Formula & Symmetry & System & Method & Remark & Result \\
\hline
cubic ScAl & Pm-3m & vacancy-assisted rhenium migration, occupying the Al lattice site, associated with a missing Al atom & optB86b-vdW on r²SCAN geometries & not checked against measurements; activation energies built on it missed their lab check & Em (3D) 2.90 eV; E_saddle,max (solute hops) − E_min (solute–vacancy pair) 2.77 eV \\
tetragonal (P42/nmc) phase of HfO2 doped with Ag on 6.25% of cation sites, with 4.69% of the O sites vacant for charge compensation & - & stress-free, Hf30Ag2O61 SQS supercell, one configuration & GGA-PBEsol & not checked against measurements; the tetragonal cell is distorted, and is tetragonal only on average & orientationally averaged ε∞ 5.11 \\
amorphous phase of GeSe & - & one H2 molecule, deepest energy well in a single cell, centered 2.78 Å from the closest atom of the undisturbed matrix, with a closest contact of 2.73 Å between H and Se & PBE0-D3(BJ) on r²SCAN+rVV10 geometries & not checked against measurements; a learned potential made the glass & dissolution energy (referenced to the free gas, negative if favorable) -0.04 eV \\
step HfI4* + SiCl3* → HfI3* + SiCl3I* on the Si-terminated (210) facet of HfSi (axes b < c < a) & - & - & harmonic transition-state theory on RPBE//rev-vdW-DF2 & an adsorbate has partly split; close to its periodic image, so may depend on the cell's size; the barrier may be too low, as DFT didn't follow the whole path; a much lower path may exist & 300 °C reverse rate constant per site at unit coverages, log10(k/s⁻¹) 4.3 \\
Si-I & - & tellurium–vacancy pair, charge 0, spin 1, about C3v symmetry, nucleus: Si with 4 Si at 2.35 to 2.37 Å, 2.37 Å from the atom with the most spin, mean of 6 alike & DD-PBE0 on HSE06 geometries & the ground state is unsure & spin density integrated over the atom's Voronoi cell 0.046 electrons \\
diamond (C) & - & substitutional oxygen paired with substitutional boron, ground-state configuration in each charge state & HSE & - & relaxation volume for q = +1, EF at the VBM 2.7 Å^3; relaxation volume ΔV_rel of the +1 charge state, Fermi energy at the conduction band edge 3.6 Å^3; rate of change of the formation energy with equibiaxial tensile strain in (001), charge +1, Fermi level at the top of the valence band -140 meV/%; lowest slope of formation energy vs. tensile strain among defect orientations, uniaxial stress along [110], charge +1, Fermi level at the valence band maximum -77 meV/%; maximum strain derivative of the defect formation energy over orientations, uniaxial tension along [110], charge state +1, Fermi level at the VBM -62 meV/% \\
Te on Si's site near the interface of pseudomorphic Si0.75Ge0.25 on Si(001) & - & 2.1 Å from interface 1 on the Si0.75Ge0.25 side, site with 4 Si neighbors & HISS & one site in one model; shallow levels aren't counted; includes a wider rearrangement of the stack & thermodynamically stable charge state for EF at the Si0.75Ge0.25 valence band maximum 2 e; q (EF at Si0.75Ge0.25 CBM) 0.00 e \\
the reaction TaCl5* + Al* → TaCl4* + AlCl* on Al-terminated Al3Ta(110) precovered with 17.2 Al per nm² & - & 1.4 nm² cell & harmonic transition-state theory on rev-vdW-DF2 & this method missed its lab check on clean surfaces' barriers; an adsorbed state may be short-lived; may be too fast, as any rise to the separated fragments isn't counted & log10 of the forward reaction rate per site in s⁻¹ at unit coverages and 200 °C 11.9; log10 of the forward reaction rate per site in s⁻¹ at unit coverages and 300 °C 12.2; log10 of the forward reaction rate per site in s⁻¹ at unit coverages and 400 °C 12.4 \\
reconstructed F-terminated a-Al2O3 surface & - & recoil ejection of AlF from the surface, E_kick = 20.1 eV away from the surface along its normal, on AlF as a whole incl. bridging ligands, single run, 3 Al-O and 1 F-Al anchoring bonds, Al 2.74 Å below the topmost atom, 1.11 nm² cell, 0 K, fragment tracked as kicked atoms with attached ligands, dissociated ones removed & r²SCAN molecular dynamics & a learned potential made the glass & backward pull on the departing fragment at 5.92 fs 4.18 eV/Å; backward pull on the departing fragment at 12.05 fs 5.17 eV/Å; backward pull on the departing fragment at 18.43 fs 6.18 eV/Å; backward pull on the departing fragment at 24.96 fs 6.54 eV/Å; backward pull on the departing fragment at 33.74 fs 6.70 eV/Å; backward pull on the departing fragment at 43.86 fs 4.36 eV/Å \\
nitrided SiO2 film on a 4H-SiC(11-20) substrate & - & N atom (bonded to 3 Si at 1.75 to 1.77 Å; 5.1 Å from the defect's centre; 0.9 Å into the 4H-SiC from the interface) at interstitial H (charge -1; 3.5 Å into the amorphous SiO2 from the interface) in a stack & HSE & one small model of the interface & N IAO charge (ground state) -1.07 e \\
hexagonal La2O3 & - & substitutional yttrium impurity at the lanthanum site paired with a substitutional hafnium impurity at the lanthanum site, charge 0, spin 1/2, about C1 symmetry, nucleus: O with 1 Y at 2.23 Å and 3 La at 2.34 to 2.59 Å, part of the defect, 4.9 Å from the atom with the most spin & r²SCAN on HSE06 geometries & - & spin density integrated over the atom's Voronoi cell 0.003 electrons \\
reaction Si3H8* → SiH3SiH2* + SiH3* on Si-terminated CoSi2(111) precovered with 0.7 iPr-dad per nm² & - & 1.49 nm² cell, iPr-dad: 1,4-diisopropyl-1,4-diazabutadiene & harmonic transition-state theory on r²SCAN+rVV10//rev-vdW-DF2 & the same calculation in rev-vdW-DF2 missed its lab check on clean surfaces' barriers & log10 kf(200 °C) in s⁻¹ 3.7; log10 kf(300 °C) in s⁻¹ 5.1; log10 kf(400 °C) in s⁻¹ 6.1; 300 °C reverse rate constant per site at unit coverages, log10(k/s⁻¹) -10.6; log10 of the reactive uptake coefficient at 300 °C, excluding site blocking by the layer -6.2 \\